DFT-r2SCAN gives Hf6PdSb2 (P-62m) an imaginary part of the interband dielectric function at 0.5 eV of 26, an imaginary part of the interband dielectric function at 0.75 eV of 31, an imaginary part of the interband dielectric function at 1 eV of 25, an imaginary part of the interband dielectric function at 1.25 eV of 29, an imaginary part of the interband dielectric function at 1.5 eV of 31 and an imaginary part of the interband dielectric function at 2 eV of 20.